* C at an interstitial site near the interface between (11̄00)-oriented 4H-SiC and its SiO₂ overlayer, d = 1.0 Å into a-SiO₂ (interface 1), coordination 1 C + 1 O for charge +2 and 1 O for charge -2: HSE06 (remark: one site in one model; one charge is only metastable; includes a wider rearrangement of the stack; its rebonding leaves an atom further out short of a bond; this method missed its lab check; includes rebonding) vertical level above valence band of 4H-SiC (charge -2 to -1) 1.68 eV, relaxation energy after the vertical transition (charge -2 to -1) 1.78 eV, mass-weighted displacement ΔQ between the charge states (-1/-2) 4.8 amu^½ Å